Simulation summary

Hf3Ru6InGa2 in Immm by DFT (r2SCAN) -> mean interatomic distance between gallium and its 8 nearest neighbouring atoms 2.706 Å